Computed values

* monoclinic ZrO2 in P21/c, Ge–Si defect pair (GeZr–SiZr), charge state +1, C1 symmetry: RPBE at r2SCAN's lattice mean distance from Si to 4 O neighbours (for the defect's Si) 1.674 Å